DFT results

intermetallic Y4AgZn3 (R-3m) | r2SCAN | average interband dielectric loss factor ε″ over the 800–2500 nm band: 18
intermetallic CrNiIr6 (P4/mmm) | r2SCAN | average interband dielectric loss factor ε″ over the 800–2500 nm band: 67
intermetallic TaPd (P4/nmm) | r2SCAN | average interband dielectric loss factor ε″ over the 800–2500 nm band: 23
palladium zinc arsenide (Pd6ZnAs) (P4/mmm) | r2SCAN | average interband dielectric loss factor ε″ over the 800–2500 nm band: 46
titanium aluminum antimonide (Ti5AlSb2) (I4/mcm) | r2SCAN | average interband dielectric loss factor ε″ over the 800–2500 nm band: 37
intermetallic CaIrSn (P4/nmm) | r²SCAN+rVV10 | average interband dielectric loss factor ε″ over the 800–2500 nm band: 14
ruthenium aluminum germanide (Ru5Al6Ge) (Immm) | r2SCAN | average interband dielectric loss factor ε″ over the 800–2500 nm band: 26
yttrium antimonide (YSb2) (C2/m) | r²SCAN+rVV10 | average interband dielectric loss factor ε″ over the 800–2500 nm band: 24